First-principles data

Task: estimate the DFT (r2SCAN) result for BaCaLaNbO₆ in No. 8.
Answer: maximum zone-centre phonon frequency ω_max of the modelled cell 752.7 cm^-1

Task: estimate the EAM (force field) result for TiCu4Al in Cmmm.
Answer: wavenumber of the lowest-lying optical phonon at the Brillouin zone centre (negative if imaginary) -53.96 cm^-1

Q: What does hybrid DFT (HSE06) give for Y₅Ge in No. 12 (remark: doubtful: the average over energy may be far from the value at the Fermi level itself, and can even change the other way)?
A: The density of electronic states g(E) within roughly 0.2 eV on either side of the Fermi level is 1.163 states/eV per atom.

Q: What does DFT (r2SCAN) give for NaAgCdPbO₄ in No. 82?
A: The V/N is 16.8 Å^3/atom.